DFT results

r²SCAN+rVV10 gives the reaction As-Se + HF → As-F + H-Se of one molecule with one As-Se bond in non-crystalline As₂Se₃ (at one 2.41 Å bond picked as typical, with the attacked As bonded to 3 Se, and the leaving Se to 2 As at an angle of 94° to the bond, at the transition state) (remark: a learned potential made the glass; the highest of 2 saddles) a partial-Hessian imaginary frequency (remaining host atoms fixed) of 98 cm-1, a distance between the attacked As and the leaving Se of 3.18 Å, a separation between the As under attack and the incoming molecule's F of 1.87 Å, a separation between the incoming molecule's F and the transferred H of 2.62 Å and a distance between the leaving Se and the transferred H of 1.48 Å.